{"formula": "TaN", "sg": "P-6m2", "case": "I trapped at a vacancy of Ta, I next to 6 N and 8 Ta", "xc": "r2SCAN meta-GGA", "d_min(I-N) [Å]": 2.42, "d_min(I-Ta) [Å]": 2.88, "I offset from the closest perfect-lattice Ta position (a vacancy) [Å]": 0.00}